Q: What does r2SCAN+rVV10 give for Cs2BaNp2S7 in I4/mmm?
A: The nearest-neighbour bond length d(Np–S) is 2.44 angstrom, the nearest-neighbour bond length d(Ba–S) is 3.49 angstrom and the nearest-neighbour bond length d(Cs–S) is 3.55 angstrom.

Q: What does DFT-r2SCAN give for La2RhCu2 in C2/m?
A: The 3d orbital population per Cu atom (occupied states) is 9.7 and the occupied Cu 3d band centre relative to EF is -3.04 eV.